DFT results

With r2SCAN+rVV10, we obtain for the polar Pca2₁ phase of Hf0.5Zr0.5O2 with 12.5 cat.% Sc and compensating vacancies on 3.12% of O sites ((111) film, +2% biaxial strain, Hf14Zr14Sc4O62 SQS cell, homogeneous polarization switching via the tetragonal phase) (remark: this method missed its lab check; the polar phase is strongly distorted; real films switch at far lower fields) an intrinsic coercive field from the maximum slope of the switching path, forward of 3.3 MV/cm and an intrinsic coercive field from the maximum slope of the switching path, backward of 3.1 MV/cm.
Calculations on wurtzite ZnO with In on 12.5% of the cation sites and compensating vacancies on 6.25% of the cation sites (stress-free, one quasi-random Zn39In6O48 cell, uniform polarization reversal through the layered hexagonal structure) with r2SCAN+rVV10 (remark: this method missed its lab check; real films switch at far lower fields) yield an intrinsic coercive field from the maximum slope of the switching path, forward of 10.1 MV/cm and an intrinsic coercive field from the maximum slope of the switching path, backward of 6.9 MV/cm.
Calculations on the polar Pca2₁ phase of HfO2 with 6.25 cat.% Ba and compensating vacancies on 3.12% of O sites (film orientation (001), biaxial strain -2%, one Hf30Ba2O62 SQS, switching path: uniform, via Pbcm, oxygen through the cation planes) with r2SCAN+rVV10 (remark: this method missed its lab check; real films switch at far lower fields) yield an intrinsic coercive field from the maximum slope of the switching path, forward of 20.0 MV/cm and an intrinsic coercive field from the maximum slope of the switching path, backward of 17.3 MV/cm.
Calculations on wurtzite AlN with Ca on 12.5% of the cation sites and Sn on 12.5% of the cation sites (stress-free, one quasi-random Al36Ca6Sn6N48 cell, uniform polarization reversal through the layered hexagonal structure) with PBEsol (remark: the same calculation in r2SCAN+rVV10 missed its lab check; real films switch at far lower fields) yield an intrinsic coercive field from the maximum slope of the switching path, forward of 24.9 MV/cm and an intrinsic coercive field from the maximum slope of the switching path, backward of 22.5 MV/cm.
Calculations on wz-GaN:Zn,Ge with 12.5% Zn and 12.5% Ge as percentages of all cation sites (no applied stress, one quasirandom Ga36Zn6Ge6N48 supercell, single-domain homogeneous reversal by way of the h-BN-type structure) with PBEsol (remark: the same calculation in r2SCAN+rVV10 missed its lab check; real films switch at far lower fields) yield an intrinsic coercive field from the maximum slope of the switching path, forward of 37.6 MV/cm and an intrinsic coercive field from the maximum slope of the switching path, backward of 37.4 MV/cm.
With r2SCAN+rVV10, we obtain for the polar Pca2₁ phase of Hf0.25Zr0.75O2 with 6.25 cat.% Ga and compensating vacancies on 1.56% of O sites (σ = 0, one Zr23Hf7Ga2O63 SQS supercell, coherent polarization reversal with polar/spacer layer exchange) (remark: this method missed its lab check; real films switch at far lower fields) an intrinsic coercive field from the maximum slope of the switching path, forward of 6.3 MV/cm and an intrinsic coercive field from the maximum slope of the switching path, backward of 4.6 MV/cm.
Calculations on polar orthorhombic (Pca21) HfO2 with Be on 3.12% of the cation sites and compensating vacancies on 1.56% of the O sites ((001) film at -2% biaxial strain, one quasi-random Hf31BeO63 cell, uniform polarization reversal with oxygen crossing the cation planes, through Pbcm) with r2SCAN (remark: the same calculation in r2SCAN+rVV10 missed its lab check; real films switch at far lower fields) yield an intrinsic coercive field from the maximum slope of the switching path, forward of 21.7 MV/cm and an intrinsic coercive field from the maximum slope of the switching path, backward of 19.9 MV/cm.
Calculations on the polar Pca2₁ phase of Hf0.5Zr0.5O2 with 6.25 cat.% Pr and compensating vacancies on 1.56% of O sites (zero pressure, single Hf15Zr15Pr2O63 SQS realization, uniform (no nucleation or domain walls) switching via Pbcm with through-plane O displacement past the cations) with LDA (remark: the same calculation in r2SCAN+rVV10 missed its lab check; real films switch at far lower fields) yield an intrinsic coercive field from the maximum slope of the switching path, forward of 17.6 MV/cm and an intrinsic coercive field from the maximum slope of the switching path, backward of 16.7 MV/cm.
With LDA, we obtain for ZrO2:(La,Mo) in the polar Pca2₁ phase, on 6.25% and 3.12% of cation sites respectively (zero pressure, single Zr29La2MoO64 SQS realization, uniform (no nucleation or domain walls) switching via Pbcm with through-plane O displacement past the cations) (remark: the same calculation in r2SCAN+rVV10 missed its lab check; real films switch at far lower fields) an intrinsic coercive field from the maximum slope of the switching path, forward of 14.3 MV/cm and an intrinsic coercive field from the maximum slope of the switching path, backward of 14.7 MV/cm.
Calculations on the polar o-phase of ZrO2 (Pca2₁) (biaxial strain 0% in the (011) film plane, domain-wall-free switching along the path that swaps polar and spacer layers) with r2SCAN+rVV10 (remark: this method missed its lab check; real films switch at far lower fields) yield an intrinsic coercive field from the maximum slope of the switching path, forward of 10.4 MV/cm and an intrinsic coercive field from the maximum slope of the switching path, backward of 10.4 MV/cm.
With PBEsol, we obtain for wz-GaN:Zn,Si with 8.33% Zn and 8.33% Si as percentages of all cation sites (ε = -2% (biaxial), (0001) film, Ga40Zn4Si4N48 SQS supercell, collective wurtzite-to-wurtzite inversion via the layered-hexagonal geometry) (remark: the same calculation in r2SCAN+rVV10 missed its lab check; real films switch at far lower fields) an intrinsic coercive field from the maximum slope of the switching path, forward of 50.4 MV/cm and an intrinsic coercive field from the maximum slope of the switching path, backward of 51.5 MV/cm.
Calculations on wz-AlN:Zn,Ti with 8.33% Zn and 8.33% Ti as percentages of all cation sites (ε = +3% (biaxial), (0001) film, Al40Zn4Ti4N48 SQS supercell, collective wurtzite-to-wurtzite inversion via the layered-hexagonal geometry) with r2SCAN (remark: the same calculation in r2SCAN+rVV10 missed its lab check; real films switch at far lower fields) yield an intrinsic coercive field from the maximum slope of the switching path, forward of 19.0 MV/cm and an intrinsic coercive field from the maximum slope of the switching path, backward of 18.4 MV/cm.
Calculations on Sn-substituted Pca2₁ Hf0.5Zr0.5O2, 6.25% of cation sites (film orientation (001), biaxial strain 0%, one Hf15Zr15Sn2O64 SQS, switching path: uniform, polar ↔ spacer layer swap) with LDA (remark: the same calculation in r2SCAN+rVV10 missed its lab check; real films switch at far lower fields) yield an intrinsic coercive field from the maximum slope of the switching path, forward of 13.7 MV/cm and an intrinsic coercive field from the maximum slope of the switching path, backward of 13.4 MV/cm.
With PBEsol, we obtain for Sn-substituted Pca2₁ HfO2, 6.25% of cation sites (film orientation (111), biaxial strain 0%, one Hf30Sn2O64 SQS, switching path: uniform, polar ↔ spacer layer swap) (remark: the same calculation in r2SCAN+rVV10 missed its lab check; real films switch at far lower fields) an intrinsic coercive field from the maximum slope of the switching path, forward of 13.5 MV/cm and an intrinsic coercive field from the maximum slope of the switching path, backward of 13.5 MV/cm.
With r2SCAN, we obtain for the polar Pca2₁ phase of HfO2 with 6.25 cat.% Er and compensating vacancies on 1.56% of O sites ((111) film, 0% biaxial strain, Hf30Er2O63 SQS cell, homogeneous polarization switching via the tetragonal phase) (remark: the same calculation in r2SCAN+rVV10 missed its lab check; real films switch at far lower fields) an intrinsic coercive field from the maximum slope of the switching path, forward of 14.7 MV/cm and an intrinsic coercive field from the maximum slope of the switching path, backward of 13.4 MV/cm.
With LDA, we obtain for Hf0.5Zr0.5O2:(Ge,Ti) in the polar Pca2₁ phase, on 6.25% and 6.25% of cation sites respectively (zero pressure, single Hf14Zr14Ge2Ti2O64 SQS realization, uniform (no nucleation or domain walls) switching via Pbcm with through-plane O displacement past the cations) (remark: the same calculation in r2SCAN+rVV10 missed its lab check; real films switch at far lower fields) an intrinsic coercive field from the maximum slope of the switching path, forward of 16.4 MV/cm and an intrinsic coercive field from the maximum slope of the switching path, backward of 16.0 MV/cm.
With r2SCAN+rVV10, we obtain for wz-GaN:Ca,Hf with 8.33% Ca and 8.33% Hf as percentages of all cation sites (ε = 0% (biaxial), (0001) film, Ga40Ca4Hf4N48 SQS supercell, collective wurtzite-to-wurtzite inversion via the layered-hexagonal geometry) (remark: this method missed its lab check; real films switch at far lower fields) an intrinsic coercive field from the maximum slope of the switching path, forward of 35.3 MV/cm and an intrinsic coercive field from the maximum slope of the switching path, backward of 34.2 MV/cm.
With LDA, we obtain for wz-GaN:Sr,Ge with 12.5% Sr and 12.5% Ge as percentages of all cation sites (no applied stress, one quasirandom Ga36Sr6Ge6N48 supercell, single-domain homogeneous reversal by way of the h-BN-type structure) (remark: the same calculation in r2SCAN+rVV10 missed its lab check; real films switch at far lower fields) an intrinsic coercive field from the maximum slope of the switching path, forward of 43.9 MV/cm and an intrinsic coercive field from the maximum slope of the switching path, backward of 43.2 MV/cm.
Calculations on HfO2:(La,Ta) in the polar Pca2₁ phase, on 6.25% and 6.25% of cation sites respectively ((001) film, -2% biaxial strain, Hf28La2Ta2O64 SQS cell, homogeneous polarization switching via the tetragonal phase) with LDA (remark: the same calculation in r2SCAN+rVV10 missed its lab check; real films switch at far lower fields) yield an intrinsic coercive field from the maximum slope of the switching path, forward of 14.5 MV/cm and an intrinsic coercive field from the maximum slope of the switching path, backward of 14.1 MV/cm.
Calculations on polar orthorhombic (Pca21) Hf0.5Zr0.5O2 ((011) film at -1% biaxial strain, one quasi-random Hf16Zr16O64 cell, uniform polarization reversal with the polar and spacer layers swapping roles) with r2SCAN (remark: the same calculation in r2SCAN+rVV10 missed its lab check; real films switch at far lower fields) yield an intrinsic coercive field from the maximum slope of the switching path, forward of 13.7 MV/cm and an intrinsic coercive field from the maximum slope of the switching path, backward of 13.7 MV/cm.